- tetragonal CoPdNi2 (I-4m2), neutral O at an interstitial site (O_i), supercell size: 32 atoms: r²SCAN+rVV10 electronic DOS in a window of about ±0.4 eV centered on the Fermi energy 1.015 states/eV per atom, spin polarisation in the vicinity of the Fermi level -72.97 %, largest local magnetic moment (spin contribution) 2.103 μ_B
- ZrPd14Au (P4/mmm): r²SCAN+rVV10 electronic DOS in a window of about ±0.4 eV centered on the Fermi energy 1.131 states/eV per atom
- rhombohedral Hf4V3Fe3W2 (R-3m): BEEF-vdW electronic DOS in a window of about ±0.4 eV centered on the Fermi energy 1.171 states/eV per atom, spin polarisation in the vicinity of the Fermi level 2.40 %, largest local magnetic moment (spin contribution) 1.651 μ_B
- hexagonal CaAl2Si2 (P6_3/mmc), Si-site As (As_Si), sublattice concentration 1/12: HISS electronic DOS in a window of about ±0.4 eV centered on the Fermi energy 0.111 states/eV per atom
- tetragonal Cd2InVAs4 (I-4), vanadium-site Ti (Ti_V), sublattice concentration 1/4: r2SCAN electronic DOS in a window of about ±0.4 eV centered on the Fermi energy 0.333 states/eV per atom
- A15 niobium stannide, Sn-site Ca (Ca_Sn), sublattice concentration 1/8: r2SCAN electronic DOS in a window of about ±0.4 eV centered on the Fermi energy 1.042 states/eV per atom
- rhombohedral ordered W0.875Mo0.125 (R-3m), Mo-site Nb (Nb_Mo), sublattice concentration 1/4: PBEsol electronic DOS in a window of about ±0.4 eV centered on the Fermi energy 0.523 states/eV per atom
- monoclinic Ba4Cu3 (C2/m): r2SCAN electronic DOS in a window of about ±0.4 eV centered on the Fermi energy 0.825 states/eV per atom, modulus of rigidity (Hill average) 8.58 GPa, Hill Young's modulus E_H 21.97 GPa, VRH Poisson's ratio 0.280, polycrystalline longitudinal sound velocity 2.470 km/s, polycrystalline shear wave velocity 1.365 km/s
- YbCuSb (Cmc21): BEEF-vdW electronic DOS in a window of about ±0.4 eV centered on the Fermi energy 0.080 states/eV per atom
- tetragonal RhNiAl2 (P4/mmm), Rh-site Pt (Pt_Rh) (next to 8 Al and 6 Ni), dopant: Pt, 8.33%: HSE06 (remark: doubtful: it relaxed to a cell whose proportions differ from the given one's by over 8%) electronic DOS in a window of about ±0.4 eV centered on the Fermi energy 0.284 states/eV per atom
- rutile vanadium(IV) oxide (P4_2/mnm): optB88-vdW electronic DOS in a window of about ±0.4 eV centered on the Fermi energy 0.541 states/eV per atom, spin polarisation in the vicinity of the Fermi level 82.82 %, largest local magnetic moment (spin contribution) 1.007 μ_B
- hexagonal Sc2ZrS3 (P6_3/mmc), neutral vacant Zr site (Va_Zr), supercell size: 36 atoms: PBEsol electronic DOS in a window of about ±0.4 eV centered on the Fermi energy 0.484 states/eV per atom
- hexagonal Sc10In3Sb3 (P-62m), neutral vacant Sb site (Va_Sb), supercell size: 32 atoms: PBEsol electronic DOS in a window of about ±0.4 eV centered on the Fermi energy 0.949 states/eV per atom
- tetragonal CaRh4P3 (P4/mmm), neutral vacant P site (Va_P) (8-fold site), supercell size: 32 atoms: optB88-vdW electronic DOS in a window of about ±0.4 eV centered on the Fermi energy 0.341 states/eV per atom
- monoclinic Ti6C5F (C2/m), C-site N (N_C) (site 2 of 3), sublattice concentration 1/20: LDA electronic DOS in a window of about ±0.4 eV centered on the Fermi energy 0.333 states/eV per atom
- 2H-niobium disulphide (P6_3/mmc): HISS+SOC electronic DOS in a window of about ±0.4 eV centered on the Fermi energy 0.576 states/eV per atom
- trigonal Zr2NbMo3N6 (P312), Zr-site Sn (Sn_Zr) (site 1 of 2), sublattice concentration 1/6: PBEsol electronic DOS in a window of about ±0.4 eV centered on the Fermi energy 0.399 states/eV per atom
- Pd2Au5Ag (Pbam): HSE06 electronic DOS in a window of about ±0.4 eV centered on the Fermi energy 0.234 states/eV per atom
- tetragonal Cu3SbSe4 (I-42m), Cu-site Li (Li_Cu) (site 1 of 2), sublattice concentration 1/12: HISS electronic DOS in a window of about ±0.4 eV centered on the Fermi energy 0.040 states/eV per atom
- hexagonal ScAuSi (P-6m2): r²SCAN-L (remark: doubtful: the average over energy may be far from the value at the Fermi level itself, and can even change the other way) electronic DOS in a window of about ±0.4 eV centered on the Fermi energy 0.420 states/eV per atom
- cubic NpAl3 (Pm-3m), Np-site Zr (Zr_Np), sublattice concentration 1/8: PBEsol (remark: not the ground state) electronic DOS in a window of about ±0.4 eV centered on the Fermi energy 1.455 states/eV per atom, spin polarisation in the vicinity of the Fermi level 65.52 %, total spin moment m_s of the cell 27.29 μ_B, largest local magnetic moment (spin contribution) 3.362 μ_B
- tetragonal HfTaMn2 (P4/mmm), Hf-site Sc (Sc_Hf), sublattice concentration 1/8: r2SCAN electronic DOS in a window of about ±0.4 eV centered on the Fermi energy 0.807 states/eV per atom, spin polarisation in the vicinity of the Fermi level -55.88 %, largest local magnetic moment (spin contribution) 0.647 μ_B
- SrMgZnGe2 (I-4m2), neutral Ge-on-Zn antisite, 25-atom cell: mBEEF electronic DOS in a window of about ±0.4 eV centered on the Fermi energy 0.332 states/eV per atom
- trigonal Zr5TiN6 (P-3m1), neutral N self-interstitial (N_i), supercell size: 36 atoms: LDA electronic DOS in a window of about ±0.4 eV centered on the Fermi energy 0.319 states/eV per atom